Simulation summary

Compound; Space group; Functional; Result
monoclinic zirconium tungstate; C2/c, No. 15; HSE06 hybrid DFT; "complexity factor of the electrons in HSE06 1; electron mass in HSE06, in the lightest direction 1.03 mₑ; electron mass in HSE06, in the heaviest direction 2.42 mₑ; least vertical distance from the electrons' band to the next, near its edge, in HSE06 0.18 eV; assured complexity factor of the electrons in HSE06 1; assured density-of-states mass of the electrons in HSE06 1.62 mₑ"
orthorhombic ordered Sc0.5Ga0.5N; Pmc21, No. 26; HSE06 hybrid DFT; "complexity factor of the electrons in HSE06 1.1; electron mass in HSE06, in the lightest direction 0.20 mₑ; electron mass in HSE06, in the heaviest direction 0.45 mₑ; least vertical distance from the electrons' band to the next, near its edge, in HSE06 1.16 eV; assured complexity factor of the electrons in HSE06 1.1; assured density-of-states mass of the electrons in HSE06 0.33 mₑ"
tetragonal Ba2AuScO4; P4/mmm, No. 123; HSE06 hybrid DFT; "complexity factor of the electrons in HSE06 3.1; electron mass in HSE06, in the lightest direction 0.70 mₑ; electron mass in HSE06, in the heaviest direction 4.99 mₑ; least vertical distance from the electrons' band to the next, near its edge, in HSE06 2.19 eV; assured complexity factor of the electrons in HSE06 3.1; assured density-of-states mass of the electrons in HSE06 2.08 mₑ"
orthorhombic YGaN2; Pmc21, No. 26; HSE06 hybrid DFT; "complexity factor of the electrons in HSE06 1.1; electron mass in HSE06, in the lightest direction 0.16 mₑ; electron mass in HSE06, in the heaviest direction 0.40 mₑ; least vertical distance from the electrons' band to the next, near its edge, in HSE06 2.09 eV; assured complexity factor of the electrons in HSE06 1.1; assured density-of-states mass of the electrons in HSE06 0.28 mₑ"
rhombohedral Zn2Ga2O5; R3m, No. 160; HSE06 hybrid DFT; "complexity factor of the electrons in HSE06 1; electron mass in HSE06, in the lightest direction 0.26 mₑ; electron mass in HSE06, in the heaviest direction 0.28 mₑ; least vertical distance from the electrons' band to the next, near its edge, in HSE06 1.96 eV; assured complexity factor of the electrons in HSE06 1; assured density-of-states mass of the electrons in HSE06 0.26 mₑ"
orthorhombic tin tungstate; -; HSE06 hybrid DFT; "complexity factor of the electrons in HSE06 3.9; electron mass in HSE06, in the lightest direction 0.66 mₑ; least vertical distance from the electrons' band to the next, near its edge, in HSE06 0.00 eV; assured complexity factor of the electrons in HSE06 3.9; assured density-of-states mass of the electrons in HSE06 3.40 mₑ; least vertical distance from the electrons' band to the next, near its edge, in HSE06, up to 5 eV 0.00 eV"
tetragonal Ti2SnO6; P42/mnm, No. 136; HSE06 hybrid DFT; "complexity factor of the electrons in HSE06 1.2; electron mass in HSE06, in the lightest direction 0.65 mₑ; electron mass in HSE06, in the heaviest direction 1.92 mₑ; least vertical distance from the electrons' band to the next, near its edge, in HSE06 0.46 eV; assured complexity factor of the electrons in HSE06 1.2; assured density-of-states mass of the electrons in HSE06 1.29 mₑ"
trigonal Sr3Al3Ge2SbO14; P321, No. 150; HSE06 hybrid DFT; "complexity factor of the electrons in HSE06 1; electron mass in HSE06, in the lightest direction 0.43 mₑ; electron mass in HSE06, in the heaviest direction 0.44 mₑ; least vertical distance from the electrons' band to the next, near its edge, in HSE06 2.28 eV; assured complexity factor of the electrons in HSE06 1; assured density-of-states mass of the electrons in HSE06 0.43 mₑ"
clinopyroxene CaZnGe2O6; -; HSE06 hybrid DFT; "complexity factor of the electrons in HSE06 1; electron mass in HSE06, in the lightest direction 0.35 mₑ; electron mass in HSE06, in the heaviest direction 0.38 mₑ; least vertical distance from the electrons' band to the next, near its edge, in HSE06 2.38 eV; assured complexity factor of the electrons in HSE06 1; assured density-of-states mass of the electrons in HSE06 0.36 mₑ"
orthorhombic calcium tantalum oxynitride; Pmc21, No. 26; HSE06 hybrid DFT; "complexity factor of the electrons in HSE06 0.9; electron mass in HSE06, in the lightest direction 0.79 mₑ; electron mass in HSE06, in the heaviest direction 0.87 mₑ; least vertical distance from the electrons' band to the next, near its edge, in HSE06 0.16 eV; assured complexity factor of the electrons in HSE06 0.9; assured density-of-states mass of the electrons in HSE06 0.76 mₑ"
TlAgO2; R-3m; HSE06 hybrid DFT; "complexity factor of the electrons in HSE06 1; electron mass in HSE06, in the lightest direction 0.23 mₑ; electron mass in HSE06, in the heaviest direction 0.25 mₑ; assured complexity factor of the electrons in HSE06 1; assured density-of-states mass of the electrons in HSE06 0.24 mₑ; least vertical distance from the electrons' band to the next, near its edge, in HSE06, up to 5 eV 4.96 eV"
hexagonal YGaO3; P63cm, No. 185; HSE06 hybrid DFT; "complexity factor of the electrons in HSE06 1; electron mass in HSE06, in the lightest direction 0.39 mₑ; electron mass in HSE06, in the heaviest direction 0.45 mₑ; least vertical distance from the electrons' band to the next, near its edge, in HSE06 1 eV; assured complexity factor of the electrons in HSE06 1; assured density-of-states mass of the electrons in HSE06 0.40 mₑ"
tetragonal TiSnO4; I41md, No. 109; HSE06 hybrid DFT; "complexity factor of the electrons in HSE06 1.1; electron mass in HSE06, in the lightest direction 0.63 mₑ; electron mass in HSE06, in the heaviest direction 1.48 mₑ; least vertical distance from the electrons' band to the next, near its edge, in HSE06 0.52 eV; assured complexity factor of the electrons in HSE06 1.1; assured density-of-states mass of the electrons in HSE06 1.07 mₑ"
rhombohedral Al4C3; R-3m; HSE06 hybrid DFT; "complexity factor of the electrons in HSE06 3.8; electron mass in HSE06, in the lightest direction 0.29 mₑ; electron mass in HSE06, in the heaviest direction 0.94 mₑ; least vertical distance from the electrons' band to the next, near its edge, in HSE06 1.51 eV; assured complexity factor of the electrons in HSE06 3.8; assured density-of-states mass of the electrons in HSE06 0.91 mₑ"
clinopyroxene magnesium metagermanate; C2/c, No. 15; HSE06 hybrid DFT; "complexity factor of the electrons in HSE06 1; electron mass in HSE06, in the lightest direction 0.37 mₑ; electron mass in HSE06, in the heaviest direction 0.41 mₑ; least vertical distance from the electrons' band to the next, near its edge, in HSE06 2.27 eV; assured complexity factor of the electrons in HSE06 1; assured density-of-states mass of the electrons in HSE06 0.38 mₑ"
Ti2Sn3O10; Cmm2; HSE06 hybrid DFT; "complexity factor of the electrons in HSE06 0.7; electron mass in HSE06, in the lightest direction 1.43 mₑ; electron mass in HSE06, in the heaviest direction 2.44 mₑ; least vertical distance from the electrons' band to the next, near its edge, in HSE06 0.25 eV; assured complexity factor of the electrons in HSE06 0.7; assured density-of-states mass of the electrons in HSE06 1.37 mₑ"
CaZrN2; R-3m; HSE06 hybrid DFT; "complexity factor of the electrons in HSE06 4.4; electron mass in HSE06, in the lightest direction 0.32 mₑ; electron mass in HSE06, in the heaviest direction 0.33 mₑ; assured complexity factor of the electrons in HSE06 4.4; assured density-of-states mass of the electrons in HSE06 0.85 mₑ; least vertical distance from the electrons' band to the next, near its edge, in HSE06, up to 5 eV 4.53 eV"
spinel zinc indate; Fd-3m, No. 227; HSE06 hybrid DFT; "complexity factor of the electrons in HSE06 1; electron mass in HSE06, in the lightest direction 0.24 mₑ; electron mass in HSE06, in the heaviest direction 0.24 mₑ; assured complexity factor of the electrons in HSE06 1; assured density-of-states mass of the electrons in HSE06 0.24 mₑ; least vertical distance from the electrons' band to the next, near its edge, in HSE06, up to 5 eV 3.63 eV"
tetragonal Sr3AlSbO7; I4mm, No. 107; HSE06 hybrid DFT; "complexity factor of the electrons in HSE06 1; electron mass in HSE06, in the lightest direction 0.45 mₑ; electron mass in HSE06, in the heaviest direction 1.20 mₑ; least vertical distance from the electrons' band to the next, near its edge, in HSE06 2.46 eV; assured complexity factor of the electrons in HSE06 1; assured density-of-states mass of the electrons in HSE06 0.58 mₑ"
Cd2V2O7; C2/m; HSE06 hybrid DFT; "complexity factor of the electrons in HSE06 2; electron mass in HSE06, in the lightest direction 1.11 mₑ; electron mass in HSE06, in the heaviest direction 2.75 mₑ; least vertical distance from the electrons' band to the next, near its edge, in HSE06 0.37 eV; assured complexity factor of the electrons in HSE06 2; assured density-of-states mass of the electrons in HSE06 2.58 mₑ"
orthorhombic perovskite strontium plumbate; -; HSE06 hybrid DFT; "complexity factor of the electrons in HSE06 1; electron mass in HSE06, in the lightest direction 0.38 mₑ; electron mass in HSE06, in the heaviest direction 0.55 mₑ; least vertical distance from the electrons' band to the next, near its edge, in HSE06 2.46 eV; assured complexity factor of the electrons in HSE06 1; assured density-of-states mass of the electrons in HSE06 0.45 mₑ"
orthorhombic CaZrO3; Pnma; HSE06 hybrid DFT; "complexity factor of the electrons in HSE06 0.9; electron mass in HSE06, in the lightest direction 0.76 mₑ; electron mass in HSE06, in the heaviest direction 1.15 mₑ; least vertical distance from the electrons' band to the next, near its edge, in HSE06 0.11 eV; assured complexity factor of the electrons in HSE06 0.9; assured density-of-states mass of the electrons in HSE06 0.87 mₑ"
Ca2SnO4; Pbam; HSE06 hybrid DFT; "complexity factor of the electrons in HSE06 1; electron mass in HSE06, in the lightest direction 0.32 mₑ; electron mass in HSE06, in the heaviest direction 0.46 mₑ; least vertical distance from the electrons' band to the next, near its edge, in HSE06 1.42 eV; assured complexity factor of the electrons in HSE06 1; assured density-of-states mass of the electrons in HSE06 0.39 mₑ"
AlSnO(BO3); Pnma; HSE06 hybrid DFT; "complexity factor of the electrons in HSE06 6.4; electron mass in HSE06, in the lightest direction 0.81 mₑ; electron mass in HSE06, in the heaviest direction 2.76 mₑ; least vertical distance from the electrons' band to the next, near its edge, in HSE06 0.00 eV; assured complexity factor of the electrons in HSE06 4.7; assured density-of-states mass of the electrons in HSE06 3.99 mₑ"
rhombohedral cadmium cyanamide; R-3m, No. 166; HSE06 hybrid DFT; "complexity factor of the electrons in HSE06 3.2; electron mass in HSE06, in the lightest direction 0.51 mₑ; electron mass in HSE06, in the heaviest direction 0.81 mₑ; assured complexity factor of the electrons in HSE06 1.5; assured density-of-states mass of the electrons in HSE06 0.93 mₑ; least vertical distance from the electrons' band to the next, near its edge, in HSE06, up to 5 eV 3.33 eV"
Sr3Sc4O9; R3; HSE06 hybrid DFT; "complexity factor of the electrons in HSE06 0.9; electron mass in HSE06, in the lightest direction 0.61 mₑ; electron mass in HSE06, in the heaviest direction 0.96 mₑ; least vertical distance from the electrons' band to the next, near its edge, in HSE06 0.67 eV; assured complexity factor of the electrons in HSE06 0.9; assured density-of-states mass of the electrons in HSE06 0.73 mₑ"
tetragonal Zn2InPN4; I-4, No. 82; HSE06 hybrid DFT; "complexity factor of the electrons in HSE06 1; electron mass in HSE06, in the lightest direction 0.28 mₑ; electron mass in HSE06, in the heaviest direction 0.30 mₑ; least vertical distance from the electrons' band to the next, near its edge, in HSE06 1.85 eV; assured complexity factor of the electrons in HSE06 1; assured density-of-states mass of the electrons in HSE06 0.28 mₑ"
rhombohedral MgTiN2; R-3m, No. 166; HSE06 hybrid DFT; "complexity factor of the electrons in HSE06 4.3; electron mass in HSE06, in the lightest direction 0.42 mₑ; electron mass in HSE06, in the heaviest direction 0.53 mₑ; least vertical distance from the electrons' band to the next, near its edge, in HSE06 2.73 eV; assured complexity factor of the electrons in HSE06 4.3; assured density-of-states mass of the electrons in HSE06 1.20 mₑ"
YAP (yttrium orthoaluminate); -; HSE06 hybrid DFT; "complexity factor of the electrons in HSE06 2.1; electron mass in HSE06, in the lightest direction 1.16 mₑ; electron mass in HSE06, in the heaviest direction 4.12 mₑ; least vertical distance from the electrons' band to the next, near its edge, in HSE06 0.12 eV; assured complexity factor of the electrons in HSE06 2.1; assured density-of-states mass of the electrons in HSE06 3.29 mₑ"
orthorhombic Mg2CdO3; Cmc21, No. 36; HSE06 hybrid DFT; "complexity factor of the electrons in HSE06 1; electron mass in HSE06, in the lightest direction 0.35 mₑ; electron mass in HSE06, in the heaviest direction 0.35 mₑ; assured complexity factor of the electrons in HSE06 1; assured density-of-states mass of the electrons in HSE06 0.34 mₑ; least vertical distance from the electrons' band to the next, near its edge, in HSE06, up to 5 eV 4.06 eV"